Crystal; Symmetry; System; Functional; Electron work function [eV]
Ni3Pt4; I4/mmm; (001) surface; DFT-r2SCAN; 5.5
Cu2Sb-type manganese aluminum germanide; P4/nmm; (110) surface; DFT-PBEsol; 4.0